| Compound | Space group | Theory | Enthalpy of mixing ΔH$_{mix}$ from the Fm-3m end members MgO and ZnO [meV atom⁻¹] |
|---|---|---|---|
| ordered Mg$_{0.25}$Zn$_{0.75}$O | Pm-3m, No. 221 | rigid-ion Morse (force field) | 2.578 |